{"formula": "As2Se3 (amorphous)", "case": "reaction As-Se + HCl → As-Cl + H-Se of one molecule with one As-Se bond, reactant geometry with the molecule by one typical bond, r(As–Se) = 2.41 Å, θ(As–Se–As) = 93°, CN(attacked As) = 3 Se, CN(leaving Se) = 2 As", "xc": "r2SCAN+rVV10", "remark": "a learned potential made the glass", "partial charge of the attacked arsenic from Bader analysis [e]": 0.52, "Bader effective charge of the departing Se atom [e]": -0.33, "atoms-in-molecules (AIM) net charge of the molecule's chlorine [e]": -0.45, "q_Bader(transferred H) [e]": 0.32}